{"formula": "ordered AlP0.125As0.375Sb0.5", "sg": "R3m, rhombohedral", "xc": "DFT (PBEsol)", "mean atomic volume [A^3/atom]": 26}
{"formula": "AlBN2", "sg": "R3m", "case": "+2.25% shear strain between [1-100] and [0001]", "xc": "PBEsol on HSE06 bands + spin-orbit coupling", "isotropic average of the electron mobility at T = 300 K [cm2/V·s]": 257.0}
{"formula": "Ba2MnTeO6", "sg": "Fm-3m, cubic", "case": "+0.75% biaxial strain in the (001) plane", "xc": "PBE0", "remark": "not the ground state", "calculated VBM–CBM gap [eV]": 3.0}
{"formula": "V2CN", "sg": "P-6m2, hexagonal", "xc": "PBEsol+DMFT", "calculated VBM–CBM gap [eV]": 0.0}
{"formula": "Ba2LaRuO6", "sg": "R-3", "case": "-0.75% biaxial strain in the (0001) plane", "xc": "HISS", "remark": "not the ground state", "calculated VBM–CBM gap [eV]": 3.2}
{"formula": "Gd5In", "sg": "P4/mmm, tetragonal", "xc": "DFT (PBEsol)", "K0 [GPa]": 40}
{"formula": "SrCdO2", "sg": "R-3m", "xc": "SevenNet-l3i5 (machine-learned potential)", "mean atomic volume [A^3/atom]": 15}
{"formula": "YSc2In2N5", "sg": "I4/mmm", "xc": "SevenNet-0 (machine-learned potential)", "lowest zone-centre optic mode frequency (negative when imaginary) [cm^-1]": 86.29}
{"formula": "Y5InN6", "sg": "P2/m, monoclinic", "xc": "HSE06 hybrid DFT", "mean atomic volume [A^3/atom]": 14}
{"formula": "2H-WS2", "xc": "HISS+SOC", "calculated VBM–CBM gap [eV]": 1.6, "lab value": "band gap = 1.35 eV (2H, single crystal, 300 K, indirect, optical absorption)"}
{"formula": "SrCa2Ga3", "sg": "P4/mmm", "xc": "r2SCAN meta-GGA", "mean atomic volume [A^3/atom]": 26}
{"formula": "Cs2HgPo2", "sg": "C2/m", "case": "+1.5% uniaxial strain along [001]", "xc": "DFT (PBEsol)", "remark": "doubtful", "long-wavelength refractive index n∞ averaged over polarisation directions": 2.455}
{"formula": "NaBaSeF", "sg": "P4/nmm, tetragonal", "case": "on the lattice of NaBaTeF", "xc": "N12", "remark": "without LO-TO splitting", "highest-frequency Γ mode without LO–TO splitting [cm^-1]": 250}
{"formula": "Ti6SeO5", "sg": "P-62m", "case": "+2% biaxial strain in the (10-10) plane, other dimensions held", "xc": "GFN1-xTB (tight binding)", "E_strain [meV per atom]": 9.825, "mean biaxial stress (tension positive) [GPa]": 6.433}
{"formula": "In3Al3P2Sb4", "sg": "P3m1, trigonal", "case": "at 3 GPa", "xc": "DFT (PBEsol)", "lowest zone-centre optic mode frequency (negative when imaginary) [cm^-1]": 24.76}
{"formula": "LuTaP2", "sg": "P63/mmc", "xc": "SevenNet-0 (machine-learned potential)", "K0 [GPa]": 121}
{"formula": "LaScPt2Ge2", "sg": "P-3m1", "xc": "DFT (PBEsol)", "K0 [GPa]": 124}
{"formula": "Cu2ZrP2", "sg": "P-3m1, trigonal", "case": "on the lattice of Cu2ZrAs2", "xc": "DFT (PBEsol)", "D(E) averaged from about 0.2 eV below to about 0.2 eV above EF [states/eV per atom]": 0.157}
{"formula": "MgZrGa2", "sg": "P4/mmm, tetragonal", "xc": "HSE06 hybrid DFT", "mean atomic volume [A^3/atom]": 18}
{"formula": "Mn2InB2", "sg": "Cmmm, orthorhombic", "xc": "DFT (PBEsol)", "polycrystalline shear wave velocity [km s⁻¹]": 3.262, "elastic Debye temperature θD [K]": 501.5}
{"formula": "CaCu2GaGe", "sg": "I4mm, tetragonal", "xc": "HSE06 hybrid DFT", "D(E) averaged from about 0.2 eV below to about 0.2 eV above EF [states/eV per atom]": 0.312}
{"formula": "MgY3C", "sg": "Pm-3m", "xc": "DFT (PBEsol)", "isotropic Poisson ratio (VRH)": 0.283, "speed of sound (longitudinal, polycrystalline) [km s⁻¹]": 5.249, "polycrystalline shear wave velocity [km s⁻¹]": 2.889, "elastic Debye temperature θD [K]": 332.6}
{"formula": "B4P2AsSb", "sg": "Amm2", "case": "at 2.5 GPa", "xc": "PET-OMAD-S+D3(BJ) (machine-learned potential)", "mean atomic volume [A^3/atom]": 13}
{"formula": "Mg2CdTe3", "sg": "Cmc2_1, orthorhombic", "xc": "r2SCAN meta-GGA", "E_form [eV/atom]": -0.9}
{"formula": "MgZr6Sn", "sg": "P-6m2, hexagonal", "xc": "MS-B86bl", "D(E) averaged from about 0.2 eV below to about 0.2 eV above EF [states/eV per atom]": 0.749}
{"formula": "Hf4N2AsTe", "sg": "P-6m2, hexagonal", "case": "on the lattice of Hf4C2AsTe", "xc": "DFT (PBEsol)", "calculated VBM–CBM gap [eV]": 0.0}
{"formula": "Li3VO4", "sg": "I-42m, tetragonal", "xc": "AM05", "E_form [eV/atom]": -2.5}
{"formula": "ScAlTa2O8", "sg": "Imm2, orthorhombic", "xc": "MS1", "mean atomic volume [A^3/atom]": 11}
{"formula": "ScIr2Al3", "sg": "P6/mmm, hexagonal", "xc": "HSEsol", "calculated VBM–CBM gap [eV]": 0.0}
{"formula": "SrPdP", "sg": "P6_3/mmc, hexagonal", "xc": "LDA (VWN)", "calculated VBM–CBM gap [eV]": 0.0}
{"formula": "NaLa2RuO6", "sg": "C2/m", "xc": "SevenNet-l3i5 (machine-learned potential)", "remark": "not the ground state", "shear modulus (VRH average) [GPa]": 34.05, "Young's modulus (Voigt–Reuss–Hill average) [GPa]": 90.88, "isotropic Poisson ratio (VRH)": 0.335, "speed of sound (longitudinal, polycrystalline) [km s⁻¹]": 4.770, "polycrystalline shear wave velocity [km s⁻¹]": 2.379, "elastic Debye temperature θD [K]": 331.8}
{"formula": "ordered FrMnBr0.5Cl2.5", "sg": "Amm2, orthorhombic", "case": "+2.4% uniaxial strain along [100]", "xc": "DFT (PBEsol)", "remark": "not the ground state", "magnetic moment [Bohr magnetons per atom]": 1.0}